scission of surface-bound CHCCCHCO into surface-bound CHCCCH and CO on Rh(100); RPBE//rev-vdW-DF2 (remark: not checked against measurements); reaction energy for separately adsorbed reactants and products: -1.07 eV
(101) surface of α-cristobalite SiO₂ with 4.9 Q³ silanols/nm², loss peak (mostly the O-H stretch of weakly hydrogen-bonded OH bonded to Si) in the infrared difference spectrum (after less before, reacting groups only, field normal to the surface, 20 cm-1 line width) of the step Zn-O-H* + Hf(NMe2)4 → Zn-O-Hf(NMe2)3* + HNMe2 (earlier: ZnMe2 binds at O-H and loses Me as CH4, then H2O replaces the grafted group's Me with OH, releasing CH4), slab model with a cell area of 1.6 nm²; r2SCAN+rVV10 (remark: such values missed their lab check in r2SCAN+rVV10; the product may have lower forms); harm. freq.: 3703 1/cm
unsupported 8-cation-layer (011) slab cleaved from ferroelectric o-Hf₀.₅Zr₀.₅O₂ (Pca21), clean slab, biaxial strain of +1.5%, polar axis along c, alternating Hf/Zr layers; PBEsol on r2SCAN+rVV10 geometries (remark: not checked against measurements; it may have no barrier to the lower form; only metastable); E_vac at the face with positive polarisation charge referenced to E_vac at the face with negative polarisation charge: -1.48 eV
amorphous 2:1:2 indium-gallium-zinc oxide, O atom (bonded to 1 In and 2 Ga; 3.19 Å from the defect) at an O vacancy (charge +2; the missing O was bonded to 2 In and 1 Ga; nearest metals Ga at 2.0 Å, In at 2.4 Å, In at 2.4 Å, Zn at 3.1 Å and Ga at 3.3 Å); LAK on r2SCAN geometries (remark: such values missed their lab check; a learned potential made the glass); NQCC C_Q for ¹⁷O: 4.70 MHz
vitreous Y₂Si₂O₇, one N2 molecule, at one cell's bottleneck, in a ring of 2 Y, 3 Si and 5 O atoms, centred 1.71 Å from the nearest atom of the undisturbed glass, closest contact N to O 2.18 Å; PBE0-D3(BJ) on r2SCAN+rVV10 geometries (remark: not checked against measurements; a learned potential made the glass); permeation barrier (highest point on the lowest-barrier path through the glass, relative to the free gas): 2.52 eV; ETS − E_min for diffusion (TS: highest point of the easiest path through the glass, min: lowest-energy site): 2.21 eV
alpha-Al₂O₃, Ga-vacancy pair (Ga_Al–V_Al), charge 0, spin 3/2, about C1 symmetry, nucleus: O with 3 Al at 1.86 to 1.93 Å, 3.28 Å from the atom with the most spin; r2SCAN on HSE06 geometries (remark: a state with opposed spins is lower; the ground state is unsure); quadrupolar coupling constant χ of oxygen-17: -11.3 MHz; integrated spin magnetization in the atom's Voronoi volume: 0.696 electrons
bare Si(100), with buckled dimers (p(2×2)), one impact of a neutral 12 eV H atom, incident along the normal, on a line that passes 1.79 Å from Si at the top and 0.84 Å from Si 1.4 Å below the top, slab at 0 K, depths below the host's highest atom, negative above it; r2SCAN molecular dynamics (remark: one trajectory, not a mean); ΔE_pot at 0.2 fs: -0.13 eV; ΔE_pot at 1.5 fs: -0.35 eV; ΔE_pot at 2.8 fs: -0.74 eV; ΔE_pot at 4 fs: -1.21 eV; ΔE_pot at 5.3 fs: -1.25 eV; ΔE_pot at 6.6 fs: 0.57 eV
zinc-blende InP, H in an interstitial position (Hᵢ), charge 0, spin 1/2, about C3v symmetry, nucleus: In with 4 P at 2.54 to 2.57 Å and 1 H at 2.77 Å, 4.22 Å from the atom with the most spin, mean of 3 alike; r2SCAN on HSE06 geometries (remark: this charge is never the stable one; the isotropic part lacks core polarization; in a test radical the isotropic part was over 25% off the all-electron value); ¹¹⁵In isotropic hyperfine constant: 217 MHz; anisotropic ¹¹⁵In hyperfine interaction constant b (A∥ = a + 2b): 6.08 MHz
β-Si3N4(0001) with 6.0 NH2 and 6.0 NH per nm², gain peak (mostly the antisymmetric deformation of CH3 bonded to C) in the infrared difference spectrum (after less before, reacting groups only, field normal to the surface, 20 cm-1 line width) of the step N-H* + Ru(EtCp)(dmpd) → N-Ru(EtCp)* + Hdmpd (dmpd = 2,4-dimethylpentadienyl), 1.5 nm² cell; r2SCAN+rVV10 (remark: not checked against measurements; the product may have lower forms); ΔIIR gained per cell (equal-height single line): 4.9 km/mol
Ba-substituted polar orthorhombic Hf₀.₅Zr₀.₅O₂ with Ba on 3.12% of cation sites and 1.56% of the O sites vacant to compensate it, -2% biaxially strained (111) film, disorder represented by a single Zr₁₆Hf₁₅BaO₆₃ SQS, concerted polarization flip via Pbcm as the oxygens pass between cations from one side of their plane to the other; DFT (PBEsol) (remark: the same calculation in r2SCAN+rVV10 missed its lab check; real films switch at far lower fields); forward intrinsic coercive field (maximum-slope estimate from the switching path): 16.6 MV/cm; Ec,int from the path's maximum slope, backward direction: 19.2 MV/cm
gas-phase dissociation La(NH2)(NEtMe)2⁺ → La(NH2)(NEtMe) + NEtMe⁺ (rearranged); ωB97M-V//ωB97X-D3(BJ) (remark: not checked against measurements); ΔE of dissociation at 0 K: 2.21 eV
a shorted capacitor of polar (Pca21) ZrO2 (001) between B-ended ZrB2(0001) electrodes, 8 cation planes thick, AlB2-type ZrB2 strained to fit the film, abrupt single-domain model, polarization counted from cubic fluorite; LDA on r2SCAN+rVV10 geometries (remark: the same calculation in r2SCAN+rVV10 missed its lab check; includes any change in the interface's bonding); change in the interfacial barrier EC − EF on ferroelectric switching (P away from minus toward the electrode): -0.46 eV
Al(iPr-amd)I2 adsorbed on Al/Cu-terminated η2-CuAl(001) (axes b < c < a), iPr-amd: N,N'-diisopropylacetamidinate; rev-vdW-DF2 (remark: this method missed its lab check; some starts fell apart, so it may be short-lived); energy of adsorption (negative = exothermic): -1.99 eV; formation energy w.r.t. Al(s) + CH₄(g) + NH₃(g) + HI(g) + H₂(g): 1.26 eV
amorphous 1:3:6 indium-gallium-zinc oxide, O atom (bonded to 1 Ga and 3 Zn; 3.96 Å from the defect) at an O vacancy (charge +2; the missing O was bonded to 1 In, 1 Ga and 2 Zn; nearest metals Ga at 2.2 Å, Zn at 2.2 Å, Zn at 2.3 Å, In at 2.5 Å and Zn at 2.9 Å); HSE06 on r2SCAN geometries (remark: such values missed their lab check; a learned potential made the glass); NQCC C_Q for ¹⁷O: 3.35 MHz
reaction Ir(C2H4)2(acac)* → Ir(CH3C(O)CC(CH3)O)(C2H4)2* + H* on Ir(211) precovered with 4.4 Al per nm², 1.82 nm² cell, acac: acetylacetonate; rev-vdW-DF2 (remark: this method missed its lab check on clean surfaces' barriers; an adsorbed state may be short-lived; the barrier may be far too high, as the path may not begin at the reactant's lowest pose); Ea from the adsorbed reactant: 0.56 eV
Zn and Hf co-doped wurtzite AlN (8.33% and 8.33% of cation sites, respectively), Al₄₀Zn₄Hf₄N₄₈ SQS (one configuration), (0001) film strained biaxially by +2%, homogeneous +P to -P or reverse switching through the layered hexagonal structure; DFT (PBEsol) (remark: not checked against measurements); polarization reversal barrier: 197.7 meV per formula unit; energy difference between the reversed and initial states at fixed dopant positions: -0.7 meV per formula unit; c-axis spontaneous polarization, half the polarization change on switching: 113.6 μC/cm²